When the etch step CH3F(g) → CH3 (on 1 O) + F (on 1 Hf) (CH3F breaking its C-F bond) on bare a-HfO$_2$ (1.19 nm² cell) is calculated with r2SCAN+rVV10 (remark: one patch of a glass that a learned potential made), the Bader charge of the reacting Hf atom in the activated complex is 2.65 e, the Bader charge of the reacting O atom in the activated complex is -1.30 e, the Bader charge of the reacting C atom in the activated complex is 0.17 e and the Bader charge of the reacting F atom in the activated complex is -0.69 e.
When the reaction HfCl4 → HfCl3* + Cl* at a full inhibitor layer of benzotriazole (bound by benzotriazole → C6H4N3* + ½ H2; 4.7 per nm²), less one molecule per cell, on clean Cu(111) surface (1.48 nm² cell) is calculated with r2SCAN+rVV10 (remark: the inhibitors move aside, over an unknown barrier), the q$_B$(reacting Hf, TS) from Bader charge analysis is 2.27 e and the q$_B$(reacting Cl, TS) from Bader charge analysis is -0.55 e.
We ran r2SCAN+rVV10 on the reaction HfCl4 → HfCl3* + Cl* at a full inhibitor layer of 3-hexyne (bound by hexyne → C6H9* + ½ H2; 3.2 per nm²), less one molecule per cell, on clean Ru(0001) surface (1.57 nm² cell) and found that its q$_B$(reacting Hf, TS) from Bader charge analysis is 2.17 e and its q$_B$(reacting Cl, TS) from Bader charge analysis is -0.56 e.